First-principles data

- Ti$_3$C (100) surface (Immm, #71), 9.1 Å thick: BLYP workfunction 2.31 eV
- Ti5O (C2/c), neutral O vacancy, 36-atom cell: DFT (r2SCAN) D(E) averaged from about 0.4 eV below to about 0.4 eV above E$_F$ 0.828 states/eV per atom
- YTlGeBr$_6$ (11-20) surface (P312, #149), 3.6 Å thick: DFT-LDA (remark: doubtful: it includes the strain energy of another functional's geometry) surface energy per unit area 0.26 J m⁻²
- Cr$_8$N (100) surface (P4$_2$/mnm, #136), 16.5 Å thick: DFT-LDA D(E) averaged from about 0.2 eV below to about 0.2 eV above E$_F$ 1.019 states/eV per atom